[mTASK] MgHfZrAg intermetallic (P4mm), (110)-oriented surface, 8.9 Å film: work function = 3.19 eV